We ran r²SCAN+rVV10 on an individual He atom on a defect-free, free-standing trigonal prismatic (1H) MoSe₂ monolayer (at its minimum within the opening) and found that its largest absolute site moment pointing against the main moment, in its PAW sphere is 0.80 μB and its m_max in the PAW sphere is 0.80 μB.
When one NO molecule on suspended graphene containing a single-ring six-atom hole (dissociatively chemisorbed) is calculated with HSE06-D3(BJ) on r²SCAN+rVV10 geometries (remark: one such state, which may not be the lowest; the spin state depends on the k-mesh), the largest absolute site moment pointing against the main moment, in its PAW sphere is 0.56 μB and the m_max in the PAW sphere is 0.57 μB.